## clean Ru(0001) vs. methylated amorphous SiO2 as a proxy for SiOCH, with Si-CH3 and OH densities of 2.8 and 1.4 nm⁻², initial uptake of tricarbonyl(1,3-cyclohexadiene)ruthenium after the inhibitor butylphosphonic acid (100 Pa; a layer with a one-molecule gap in each cell wherever it stays, which leaves SiOCH with none), precursor at 10 Pa
transition-state theory on optB88-vdW//r2SCAN+rVV10 (no better than guessing on published processes) results
remark: r2SCAN+rVV10 missed its lab check on sticking probabilities; first steps on ideal surfaces, not a film's selectivity; one patch of a glass that a learned potential made; the limits are for a further step that takes 1 s or no time; the slab may have a lower form; this approach missed its lab check on selectivity; uptake on Ru(0001) is rough
lower limit of log10 r_uptake(Ru(0001)) − log10 r_uptake(SiOCH) at 150 °C: -18.8
lower limit of log10 r_uptake(Ru(0001)) − log10 r_uptake(SiOCH) at 250 °C: -15.4
upper limit of the common logarithm of the uptake rate on Ru(0001) divided by that on SiOCH, 150 °C: -17.2
upper limit of the common logarithm of the uptake rate on Ru(0001) divided by that on SiOCH, 250 °C: -13.5